First-principles data

C₃Hf₂Si₃V₄ (space group C2/c) | r2SCAN | plasma frequency: 2.08 eV | rms Fermi velocity: 1.94 ×10⁵ m/s | resistivity times mean free path: 25.2 ×10⁻¹⁶ Ω m² | lowest plasma frequency: 1.59 eV | highest plasma frequency: 2.39 eV | resistivity times mean free path along best axis: 20.3 ×10⁻¹⁶ Ω m²
EuMgNa₂Sb₂ (space group Pmc2₁) | r2SCAN+rVV10 | nearest neighbours (Mg–Sb): 2.84 Å | nearest neighbours (Na–Sb): 3.07 Å | nearest neighbours (Eu–Sb): 3.22 Å